Crystal, Symmetry, Functional, Result
TmAc3P2N6, P-3m1, r2SCAN, distance between the nearest phosphorus and nitrogen atoms 1.68 Å; distance between the nearest thulium and nitrogen atoms 2.27 Å; distance between the nearest actinium and nitrogen atoms 2.69 Å
SnK₂Br₄, "P2₁2₁2, orthorhombic", r2SCAN+rVV10, distance between the nearest tin and bromine atoms 2.93 Å; distance between the nearest potassium and bromine atoms 3.22 Å
Pd₂Ba₆S, "P2₁/c, monoclinic", r2SCAN, distance between the nearest barium and sulfur atoms 3.09 Å; distance between the nearest barium and palladium atoms 3.14 Å
leucophane (BeCaNaSi₂O₆F), -, r2SCAN, distance between the nearest beryllium and fluorine atoms 1.59 Å; distance between the nearest beryllium and oxygen atoms 1.59 Å; distance between the nearest silicon and oxygen atoms 1.59 Å; distance between the nearest sodium and oxygen atoms 2.33 Å; distance between the nearest calcium and oxygen atoms 2.34 Å
W₂UAg₂O₁₀, "Pnma, orthorhombic", r2SCAN, distance between the nearest tungsten and oxygen atoms 1.74 Å; distance between the nearest uranium and oxygen atoms 1.80 Å; distance between the nearest silver and oxygen atoms 2.35 Å
RhNb₄Ti₄, "I4/mmm, tetragonal", r2SCAN, distance between the nearest titanium and rhodium atoms 2.71 Å; distance between nearest niobium atoms 2.79 Å
C₁₂H₁₀CuN₄O₁₁, "P1̄, triclinic", r2SCAN+rVV10, distance between the nearest oxygen and hydrogen atoms 0.98 Å; distance between the nearest carbon and hydrogen atoms 1.08 Å; distance between the nearest carbon and oxygen atoms 1.22 Å; distance between the nearest oxygen and nitrogen atoms 1.23 Å; distance between the nearest carbon and nitrogen atoms 1.33 Å; distance between nearest carbon atoms 1.39 Å
MnAg₂F₆, "C2/m, monoclinic", r2SCAN+U, distance between the nearest manganese and fluorine atoms 1.82 Å; distance between the nearest silver and fluorine atoms 2.39 Å
TlNaCsCl₆, "Cm, monoclinic", r2SCAN+rVV10, distance between the nearest thallium and chlorine atoms 2.43 Å; distance between nearest chlorine atoms 2.71 Å; distance between the nearest sodium and chlorine atoms 2.71 Å; distance between the nearest cesium and chlorine atoms 3.37 Å
In₂Pt₃La, "Pnma, orthorhombic", r2SCAN, distance between the nearest platinum and indium atoms 2.71 Å; distance between the nearest lanthanum and platinum atoms 3.01 Å
Li2CePuF8, I-4, r2SCAN+U, distance between the nearest lithium and fluorine atoms 1.89 Å; distance between the nearest plutonium and fluorine atoms 2.37 Å; distance between the nearest cerium and fluorine atoms 2.38 Å
La2Cu4ZnGa3, P-4m2, r2SCAN, distance between the nearest copper and gallium atoms 2.43 Å; distance between the nearest copper and zinc atoms 2.48 Å; distance between the nearest lanthanum and copper atoms 3.23 Å
Pu₂TlRb₃Se₆, "C2/m, monoclinic", r2SCAN+rVV10, distance between the nearest plutonium and selenium atoms 2.85 Å; distance between the nearest thallium and selenium atoms 3.17 Å; distance between the nearest rubidium and selenium atoms 3.28 Å
SnUCl₆, "P3̄1c, trigonal", r2SCAN+U, distance between the nearest uranium and chlorine atoms 2.64 Å; distance between the nearest tin and chlorine atoms 2.84 Å
CuCoY₂, "P2₁/m, monoclinic", r2SCAN, distance between the nearest cobalt and copper atoms 2.44 Å; distance between the nearest yttrium and cobalt atoms 2.89 Å
Cr₅Se₈, "C2/m, monoclinic", r2SCAN, distance between the nearest chromium and selenium atoms 2.46 Å
Cu₂RuLa₂, "C2/m, monoclinic", r2SCAN, distance between nearest copper atoms 2.45 Å; distance between the nearest ruthenium and copper atoms 2.50 Å; distance between the nearest lanthanum and ruthenium atoms 2.81 Å
Rb2CaSi4O10, P-1, r2SCAN, distance between the nearest silicon and oxygen atoms 1.57 Å; distance between the nearest calcium and oxygen atoms 2.22 Å; distance between the nearest rubidium and oxygen atoms 2.69 Å
CaYPt2P2, P-3m1, r2SCAN, distance between the nearest platinum and phosphorus atoms 2.36 Å; distance between the nearest yttrium and platinum atoms 3.05 Å; distance between the nearest calcium and phosphorus atoms 3.13 Å
V2W3, P-1, r2SCAN, distance between nearest vanadium atoms 2.66 Å; distance between the nearest vanadium and tungsten atoms 2.66 Å; distance between nearest tungsten atoms 2.67 Å
ZnRh₂YSr, "Imm2, orthorhombic", r2SCAN, distance between the nearest rhodium and zinc atoms 2.56 Å; distance between the nearest strontium and rhodium atoms 2.96 Å; distance between the nearest yttrium and rhodium atoms 2.99 Å
Au₃Rh₃Sc₂, "Pmmm, orthorhombic", r2SCAN, distance between the nearest scandium and rhodium atoms 2.73 Å; distance between the nearest rhodium and gold atoms 2.78 Å; distance between nearest gold atoms 2.83 Å
LiAuI₄O₁₂, "P1̄, triclinic", r2SCAN+rVV10, distance between the nearest iodine and oxygen atoms 1.77 Å; distance between the nearest gold and oxygen atoms 2.00 Å; distance between the nearest lithium and oxygen atoms 2.01 Å
Tl5Nb2S4Cl9, Immm, r2SCAN+rVV10, distance between nearest sulfur atoms 2.01 Å; distance between the nearest niobium and sulfur atoms 2.50 Å; distance between the nearest niobium and chlorine atoms 2.53 Å; distance between the nearest thallium and chlorine atoms 3.09 Å